Calculated properties

interstitial H in amorphous InGaZnO4 (cooled at 3 K/ps), 168-atom sample no. 4, Fermi level at the conduction band minimum, against ½H2; DFT (r2SCAN) (remark: a learned potential made the glass; not checked against measurements; the trap may ionise in a larger cell); minimum formation energy across sites in the -1 charge state (O–H configuration with two electrons trapped nearby): 0.80 eV
alpha-quartz SiO2 (P3_221, #154), vacancy–magnesium defect pair (Vac_O–Mg_Si), charge -2, atom: Si with 3 O at 1.68 to 1.70 Å, 1.4 Å from the defect; HSE06 ΔSCF on r2SCAN geometries (remark: such values missed their lab check; the frozen core may make Si's shifts 10 to 20% too large); E_B(Si 2p) − E_B(Si 2p, perfect crystal): -3.65 eV